Computed values

1. CH3CHOH adsorbed on the Ru(0001) surface precovered with 2.9 × 10^14 CH2CHCH2/cm², 1.02 nm² cell: rev-vdW-DF2 shortest bond from adsorbate C to surface Ru 2.15 Å, shortest bond from adsorbate H to surface Ru 1.95 Å, shortest bond from adsorbate O to surface Ru 2.29 Å, longest C-H bond length within the adsorbate 1.16 Å, C-C bond length within the adsorbate 1.52 Å, C-O bond length within the adsorbate 1.49 Å